Calculated properties

SiI₂CH₃(ads) → SiICH₃(ads) + I(ads) on Si-terminated C54-phase TiSi₂(111) | RPBE//rev-vdW-DF2 (remark: not checked against measurements) | reaction energy (each species adsorbed separately) -0.24 eV
CH₂NH₂* dissociation to CH₂NH* + H* at the (111) surface of iridium | r2SCAN+rVV10//rev-vdW-DF2 (remark: not checked against measurements) | reaction energy (each species adsorbed separately) 0.11 eV
the reaction Ru(acac)2* → Ru(acac)* + acac* on Ru/Si-terminated CsCl-type RuSi(110), acac: acetylacetonate | r2SCAN+rVV10//rev-vdW-DF2 (remark: this method puts whole depositions too far uphill) | reaction energy (each species adsorbed separately) 0.51 eV
methylated a-SiO₂ (SiOCH model) with 2.8 Si-CH₃ and 1.4 OH per nm², reaction O-H* + BuCN → O-(BuCN·H)* (BuCN = pentanenitrile), 1.45 nm² surface unit cell | r2SCAN+rVV10 (remark: not checked against measurements; one patch of a glass that a learned potential made; the slab may have a lower form) | reaction energy (from the separated reactants to the adsorbed products, with the surface annealed) -0.76 eV
reaction AlH₂F(a) → AlHF(a) + H(a) on Al-terminated γ-TiAl(110) | r2SCAN+rVV10//rev-vdW-DF2 (remark: this method puts whole depositions too far uphill; a bond is so stretched that an adsorbate may be little more than its pieces; the slab's lower magnetic state isn't used) | reaction energy (each species adsorbed separately) -0.40 eV
surface reaction MoO₂Cl₂(ads) + SiI₃(ads) → MoO₂Cl(ads) + SiClI₃(ads) on Si-terminated Mo₃Si(110) | RPBE//rev-vdW-DF2 (remark: this method puts whole depositions too far uphill) | reaction energy (each species adsorbed separately) -0.26 eV
reaction ZrI4* + H* → ZrI3* + HI* on Si-terminated ZrSi2(021) (axes c < a < b) | rev-vdW-DF2 (remark: this method puts whole depositions too far uphill) | reaction energy (each species adsorbed separately) 1.02 eV
the reaction SiHF* → SiH* + F* on Mo(111) | RPBE//rev-vdW-DF2 (remark: not checked against measurements) | reaction energy (each species adsorbed separately) -0.48 eV
BHBr₂* dissociation to BHBr* + Br* at the (110) surface of tungsten | optB88-vdW//rev-vdW-DF2 (remark: not checked against measurements) | reaction energy (each species adsorbed separately) -1.05 eV
reaction Hdmpd* → dmpd* + H* on Ru(10-15), Hdmpd: 2,4-dimethyl-1,3-pentadiene, dmpd: 2,4-dimethylpentadienyl | optB88-vdW//rev-vdW-DF2 (remark: not checked against measurements) | reaction energy (each species adsorbed separately) -0.56 eV
reaction TaCp(CO)* → Ta(CO)* + (Cp)* on N-terminated ε-TaN(10-11) | optB88-vdW//rev-vdW-DF2 (remark: this method puts whole depositions too far uphill) | reaction energy (each species adsorbed separately) 1.37 eV
elementary step SiI₂N(CH₃)₂* + * → SiIN(CH₃)₂* + I* on tetragonal WSi₂(112) with Si termination | rev-vdW-DF2 (remark: not checked against measurements) | reaction energy (each species adsorbed separately) -0.27 eV
clean (100)-oriented TiN surface, reaction Ru(chd)(CO)3 → Ru(chd)(CO)2* + CO* (Ru(chd)(CO)3 = tricarbonyl(1,3-cyclohexadiene)ruthenium) at a full inhibitor layer of acetic acid (bound by AcOH → C2H3O2* + ½ H2; 5.6 per nm²), less one molecule per cell,, 1.78 nm² surface unit cell | rev-vdW-DF2//r2SCAN+rVV10 (remark: not checked against measurements; its electronic state is in doubt) | reaction energy (from the separated reactants to the adsorbed products) -0.04 eV
fluorinated monoclinic ZrO2(-111), with 18.0 F per nm², etch step *ZrF5 + HCl(g) → *ZrF5-Cl + H (on 1 O) (HCl splitting its H-Cl bond), 1.33 nm² supercell | HSE06-D3(BJ)//r2SCAN+rVV10 (remark: not checked against measurements; a surface atom is also pulled from its site; other bonds change too; the product isn't quite the equation's; the surface is metastable, as it has a lower form) | reaction energy (from the separated reactants to the product) 0.85 eV
surface reaction NH₂_ads → NH_ads + H_ads on CoSi₂(110), Co/Si termination | optB88-vdW//rev-vdW-DF2 (remark: not checked against measurements) | reaction energy (each species adsorbed separately) 0.08 eV
bond scission in CH₃N* yielding CH₂N* + H* on Si-terminated HfSi(210) (axes chosen so that b < c < a) | rev-vdW-DF2 (remark: not checked against measurements) | reaction energy (each species adsorbed separately) 0.57 eV